DFT results

gaseous Co(SiH2Cl)(tmeda)Cl, tmeda: tetramethylethylenediamine; PW6B95-D3(BJ)//ωB97X-D3(BJ); energy of the doublet relative to the quartet: 35.7 kJ/mol
gaseous Ni(CH3C(O)CHC(CH2)O)(acac), acac: acetylacetonate; ωB97M-V//ωB97X-D3(BJ) (remark: a ground state's spin is unsure); energy of the doublet relative to the quartet: 5.4 kJ/mol